According to r2SCAN-D4//PBE0-D3(BJ), the gas-phase reaction SiH2Cl2 + H2O → SiHCl2(OH) + H2 (remark: not checked against measurements; the barrier from the reactants' complex may be much higher) has a HTS − ΣH(separated reactants) at 298 K, one step of 117.6 kJ/mol.
At the r2SCAN ΔSCF on r2SCAN+rVV10 geometries level, an N atom (in C8H19HfN2; bonded to 2 C and Hf) of the adsorbed product of the step O-Hf(NEt2)3* → O-Hf(NEt2)(NEtCHMe)* + HNEt2 (earlier: Hf(NEt2)4 binds at O-H and loses NEt2 as HNEt2) on α-cristobalite SiO₂(101) surface with 4.9 single silanol groups per nm² (surface coverage 0.61 nm⁻²) (remark: not checked against measurements; the product may have lower forms) shows a core-level N 1s binding-energy shift (relative to N bonded to 2 C and Hf in gaseous Hf(NEt2)4) of -0.13 eV, an initial-state part of the N 1s shift (relative to N bonded to 2 C and Hf in gaseous Hf(NEt2)4) of 0.34 eV and a final-state (screening) part of the N 1s shift (relative to N bonded to 2 C and Hf in gaseous Hf(NEt2)4) of -0.47 eV.
At the transition-state theory on rev-vdW-DF2//r2SCAN+rVV10 level, the reaction [C4H10O3Si]H* + MoCl5 → [C4H10O3Si]MoCl4* + HCl at a full inhibitor layer of butyltrihydroxysilane (bound by Si(nBu)(OH)3 → SiC4H11O3* + ½ H2; 5.4 per nm²), less one molecule per cell, on pristine W(110) (1.48 nm² surface unit cell, gas-phase pressure of 10 Pa) (remark: not checked against measurements; an unconfirmed saddle; each molecule is taken to wait as the bound ion; the adsorbed precursor is ionized, so this holds only at about one per cell; the reference layer relaxed to a lower form; with estimated vibrations) shows a kB T² d ln k/dT for the reaction from the adsorbed state at 400 °C of 1.24 eV and a log10(k/s⁻¹) from the adsorbed state at 400 °C of 2.1.
According to ωB97M-V//ωB97X-D3(BJ), the gas-phase dissociation HfCpF2⁺ → HfF2 + Cp⁺ (remark: not checked against measurements; the spin-orbit correction may lower a closed shell slightly too much) has a reaction energy for dissociation at 0 K of 5.88 eV.
According to ωB97X-D3(BJ), gaseous ZrH2F⁺ (singlet, cation of: fluorodihydridozirconium) has a r(Zr-H) (center to ligand) of 1.788 Å, a d(Zr–F) of 1.823 Å, an angle subtended at Zr by F and H of 104 deg and a H–Zr–H valence angle of 108 deg.
According to r²SCAN, an O atom (bonded to 2 In and 2 Zn; 3.87 Å from the defect) at interstitial H (charge -1; as H on metal; nearest metals In at 1.9 Å, In at 1.9 Å, In at 2.5 Å, In at 2.8 Å and Zn at 3.3 Å) in amorphous 5:1:3 indium-gallium-zinc oxide (remark: such values missed their lab check; a learned potential made the glass; usually not the lowest form at this charge) has a ¹⁷O C_Q of 2.11 MHz and an asymmetry parameter of the nuclear quadrupole interaction of 0.67.
At the r2SCAN+rVV10 level, the etch step H(g) → H (on its neighbour Ge), with the surface's Ge-Ge parted (the first reaction of H• near the Ge-Ge back bond of (*Ge)2(*SiH)GeH) on Si₀.₅Ge₀.₅(100)-(2×1), with one H on each dimer atom (surface unit cell of 1.22 nm²) (remark: this method missed its lab check on barriers; another bond may react more easily; no saddle was found; one random arrangement of the alloy; semilocal DFT tends to lower or remove radicals' barriers) shows an activation barrier relative to the initial state of 0.00 eV.
At the HSE level, the aluminum-indium pair (Al(Si)–In(Si)) in diamond cubic Si [Fd3̄m, #227] (charge -1, spin 1/2, about C3v symmetry, nucleus: Si with 3 Si at 2.33 to 2.34 Å and 1 In at 2.52 Å, 4.17 Å from the atom with the most spin, mean of 3 alike) shows a site spin magnetisation (Voronoi-cell integration) of 0.032 electrons, a l = 0 projected spin population in the atom's PAW sphere of 0.001 electrons, a site-projected net spin of p character (PAW sphere) of 0.009 electrons and an atomic d spin population ρd (PAW sphere) of 0.002 electrons.
According to r2SCAN+rVV10//PBE0-D3(BJ), the gas-phase reaction SiI3CH2CHCH2 → CH2CHCH2I + SiI2 (remark: not checked against measurements) has a molar enthalpy of reaction at 298 K of 269.4 kJ/mol.
At the r2SCAN with HSE06 band edges level, a platinum-for-silicon substitution (Pt(Si)) in N₂OSi₂ [Cmc2₁, #36] shows a zero-phonon energy for electron capture at a centre of charge 0 of 4.03 eV, a lattice relaxation energy for electron capture by the 0 charge state of 0.74 eV, a mean phonon energy ħω for electron capture at q = 0 of 97 meV, a lower bound on the electron–phonon coupling strength (Huang–Rhys S) for electron capture at defect charge 0 of 7.6, a classical ΔEb for nonradiative electron capture at charge 0 of 3.65 eV and an emission linewidth at 300 K for electron capture by the 0 charge state of 0.65 eV.
At the r²SCAN level, an O atom (bonded to 2 In and 1 Zn; 3.51 Å from the defect) at an O vacancy holding one H (charge +1; as H on metal; the missing O was bonded to 1 In, 1 Ga and 1 Zn; nearest metals Ga at 1.5 Å, Zn at 2.4 Å, In at 3.3 Å, Zn at 3.4 Å and Zn at 3.4 Å) in amorphous InGaZnO₄ with a low mass density of 5.24 g cm⁻³ (remark: not checked against measurements; a learned potential made the glass; without the cell's charged background, about 0.2 eV higher per unit of positive charge; with the core hole its sign may differ) shows an initial-state O 1s core-level shift (CLS) from the mean O binding energy in the defect-free film of -0.83 eV and a change in the atom's initial-state O 1s binding energy on introducing the defect of 0.02 eV.
At the one-shot HSE06 on r2SCAN+rVV10 orbitals and geometries level, a substrate-free ZrO₂ film with a thickness of 8 cation layers, cut parallel to the (101) plane of the polar Pca21 crystal (polar axis along c, each face with 3 extra O in peroxide form per 37 Å² surface cell) (remark: not checked against measurements; the k-mesh can miss a band edge) shows an ionization potential of the positively poled surface of 6.18 eV, an ionization energy of the negative polar surface of 8.13 eV, an EA of the positively polarized surface of 3.06 eV, an EA of the negatively polarized surface of 5.01 eV and a computed electronic band gap (counting any surface states) of 3.12 eV.
At the B2GP-PLYP-D3(BJ)//ωB97X-D3(BJ) level, the gas-phase dissociative electron attachment e⁻ + OEt → HCHO + CH3⁻ (parent molecule: ethoxyl radical) (remark: not checked against measurements; a structure keeps a stray imaginary mode) shows a thermochemical reaction threshold ΔE(0 K) of 0.51 eV.
According to r²SCAN, the (110) APB in BeCu [Pm3̄m, #221] (one half-crystal displaced by 1/2[11̄1] relative to the other) (remark: this method missed its lab check) has a planar fault energy of 293 mJ/m².
According to HSE06//r2SCAN+rVV10, S-substituted amorphous HfO₂ (0.8 O/nm² replaced, initially bare surface) (surface unit cell of 1.20 nm²) (remark: one patch of a glass that a learned potential made) has a valence band maximum of the slab's upper half relative to vacuum of -7.42 eV and a LUMO energy of the top half of the slab with respect to the vacuum level of -2.45 eV.
According to ωB97M-V//ωB97X-D3(BJ), the gas-phase dissociative electron attachment e⁻ + WPhCl5 → WCl5⁻ + Ph (remark: not checked against measurements; far from the other functionals) has a thermochemical reaction threshold ΔE(0 K) of -2.32 eV.
At the r2SCAN+rVV10 level, HfCp(NMe2)3 adsorbed on 4H-SiC(0001), with one OH on each top Si atom (adsorbed without dissociation, 1.02/nm²) (remark: an idealized termination) shows a surface distortion energy of 0.06 eV, an energy cost of distorting the adsorbate from its free geometry to its adsorbed geometry of 0.21 eV, an interaction energy between the deformed adsorbate and the deformed surface of -1.01 eV and a non-local dispersion part of the adsorption energy of -0.72 eV.
At the r2SCAN ΔSCF level, the germanium-nitrogen pair (Ge(Ga)–N(O)) in β-Ga₂O₃ (charge 0, on the Ga site with 4 O at 1.84 to 1.87 Å and the O site with 4 Ga at 1.87 to 2.07 Å, atom: N with 1 Ge at 1.79 Å and 3 Ga at 1.98 to 2.03 Å, part of the defect) (remark: such values missed their lab check) shows a N 1s core-level shift with respect to N_O in the -1 charge state of 0.96 eV, an initial-state term of ΔEB(N 1s) (reference: N on the O site, defect charge -1) of 0.93 eV and a final-state component of the N 1s CLS (vs. N_O with q = -1) of 0.03 eV.
According to ωB97X-D3(BJ), gaseous SiCl(OMe)⁺ (doublet, cation of: chloro(methoxo)silicon) has a Hirshfeld charge q(Si) of 0.75 e, a Hirshfeld charge q(Cl) of 0.12 e, a Hirshfeld charge on the methoxy ligand of 0.12 e, a Hirshfeld spin density on Si of 0.69, a Hirshfeld spin density on Cl of 0.17 and a Hirshfeld spin population on the methoxy ligand of 0.14.
According to rev-vdW-DF2 on r2SCAN+rVV10 geometries, one Al atom on free-standing monolayer 1H-MoS2 with a 21.8° tilt boundary of pentagons and heptagons, with Mo-Mo bonds (remark: not checked against measurements; the top is a crossing of two electronic states; assumes that the spin changes freely; leaving the opening costs more) has an energy barrier for passing through the monolayer from its lowest-energy site of 0.32 eV.
According to ωB97M-V/SMD//B3LYP-D4, bond-breaking attack by aqueous F⁻, with NH₄⁺ present, on the Si–C bond of the low-k SiOCH model cluster Si(OSiH₃)₃–CH₃ (3 extra explicit H2O, [preassociated etchant] = 1 M, direct route, no adduct) (remark: this method missed its lab check) has a G_rel of the reactant complex (RC) at 25 °C, with the infinitely separated reactants set to zero of 35.1 kJ/mol, a Gibbs energy of the transition state relative to the separated reactants (Si-F forms, Si-C breaks and H transfer, 25 °C) of 180.7 kJ/mol and a ΔG(separated reactants → product complex) at 25 °C of -63.0 kJ/mol.
At the r²SCAN level, the Σ13 (431)[-111] symmetric tilt grain boundary in rock-salt MgO (remark: from thin grains and few k-points, so it can be tenths of an eV off) shows a highest occupied eigenvalue relative to the bulk VBM of 0.56 eV and a lowest empty level relative to the bottom of the bulk conduction band of -1.25 eV.
At the r2SCAN+rVV10 level, Pca2₁ HfO₂ with 12.5% Ta on cation sites and 6.25% N on anion sites (0 GPa, Hf₂₈Ta₄O₆₀N₄ quasirandom supercell, single configuration) shows an average AIM (Bader) charge of Ta of 2.93 e, an average AIM (Bader) charge of Hf of 2.72 e, an average AIM (Bader) charge of O of -1.36 e and an average AIM (Bader) charge of N of -1.64 e.
At the r2SCAN+rVV10 level, one NH3 molecule in phosphosilicate glass (PSG) with P:Si = 1:8 (Si₃₂P₄O₇₄ model) (most favorable site in one cell, center to nearest glass atom 2.05 Å before insertion, shortest contact after insertion 1.99 Å for N–Si) (remark: not checked against measurements; the glass is a bond-switching model) shows a solution energy (relative to the free gas, negative if bound) of -0.75 eV and a zero-point energy correction to the solution energy of 0.17 eV.
At the HSE06 on r2SCAN geometries level, an O atom (bonded to 1 In, 1 Ga and 2 Zn; to 1 In, 1 Ga and 3 Zn without the defect; 3.41 Å from the defect) at an O vacancy (charge +2; the missing O was bonded to 1 In and 2 Ga; nearest metals Ga at 2.6 Å, In at 2.7 Å, Ga at 2.8 Å, Zn at 3.3 Å and Ga at 3.3 Å) in amorphous 2:1:2 indium-gallium-zinc oxide (remark: such values missed their lab check; a learned potential made the glass) shows a ¹⁷O C_Q of 2.60 MHz.
At the harmonic transition-state theory on RPBE//rev-vdW-DF2 level, the reaction Ir(hfac)(CO)2* + O* → Ir(CF3C(O)CC(CF3)O)(CO)2* + OH* on Ir(211) (hfac: hexafluoroacetylacetonate) shows a log₁₀(k1/s⁻¹), forward step, per site with θ = 1 for each adsorbed reactant, T = 200 °C of -7.7, a log₁₀(k1/s⁻¹), forward step, per site with θ = 1 for each adsorbed reactant, T = 300 °C of -4.1, a log₁₀(k1/s⁻¹), forward step, per site with θ = 1 for each adsorbed reactant, T = 400 °C of -1.5 and a log10 kb (s⁻¹ per site, unit coverages) at 300 °C of -3.1.
At the PBE0-D3(BJ) level, the gas-phase reaction InH2(NEt2) → InH2(NHEt) + C2H4 (remark: not checked against measurements) shows a reaction enthalpy change, ΔH_rxn (298 K) of 86.3 kJ/mol and a reaction entropy ΔSr (298 K, 1 bar) of 166 J/(mol K).
According to r2SCAN+rVV10, an aluminum-for-arsenic substitution (Al(As)) in alpha-As₂Se₃ (4e Wyckoff site, 3 Se neighbours, mean distance 2.42 Å) has a d_min(Al–Se), q = 0 of 2.36 Å, an off-center distance of the Al dopant, charge state 0 of 0.52 Å, a d_min(Al–Se), q = -2 of 2.37 Å and an off-center distance of the Al dopant, charge state -2 of 0.25 Å.
At the r2SCAN on HSE06 geometries level, a nitrogen-for-oxygen substitution (N(O)) in tetragonal rutile O₂Sn (charge +1, spin 1, about Cs symmetry, nucleus: Sn with 6 O at 2.05 to 2.10 Å, 4.83 Å from the atom with the most spin) (remark: this charge is never the stable one) shows a site spin magnetisation (Voronoi-cell integration) of 0.000 electrons.
According to optB88-vdW//rev-vdW-DF2, the reaction BH2* → BH* + H* on Rh(211) (remark: not checked against measurements) has an energy of reaction with all species adsorbed separately of -0.31 eV.
According to r²SCAN, iridium at an interstitial site (Irᵢ) in β-N₄Si₃ [P6₃/m, #176] (net magnetization 1 μB (q = -2), 0 μB (q = -3), metastable geometry for q = -3) (remark: one charge is never the lowest (negative U); this method missed its lab check) has an ε(−2/−3) − Ev of 3.69 eV and an Ec − ε(−2/−3) of 1.30 eV.
According to LAK on r2SCAN geometries, an O atom (bonded to 2 In and 1 Ga at 1.86 to 2.18 Å) in amorphous 4:2:3 indium-gallium-zinc oxide (no defects, quench #5) (remark: such values missed their lab check; a learned potential made the glass; the sign means little, as η is near 1) has a ¹⁷O C_Q of 2.11 MHz.